Within DFT-PBEsol, orthorhombic BiO4Se2Y3 in Amm2, No. 38 is found to have a Debye characteristic temperature from elastic data of 294.3 K.
Within DFT-PBEsol, rhombohedral Ge4SeTe3 in R3m, No. 160 is found to have a Debye characteristic temperature from elastic data of 244.8 K.
Within DFT-PBE, cubic AuCo3 in Pm-3m, No. 221 is found to have a Debye characteristic temperature from elastic data of 388.4 K.
orthorhombic CdMg3S2Se2 in Cmm2, No. 35 was studied in DFT-PBEsol, where its Debye characteristic temperature from elastic data equals 251.9 K.